tantalum ditelluride, 2D form, strained +1.5% along both in-plane axes by r2SCAN -> work function Φ 5.08 eV